First-principles data

SevenNet-l3i5 (machine-learned potential) predicts that MgZn4Se2Te3 (R3m) (remark: without LO-TO splitting) has a highest Γ-point phonon frequency of 263 cm⁻¹.
r2SCAN meta-GGA gives VCrIr3Mn3 (P-6m2) (-1% uniaxial strain along [11-20]) (remark: without LO-TO splitting) a highest Γ-point phonon frequency of 284 cm⁻¹.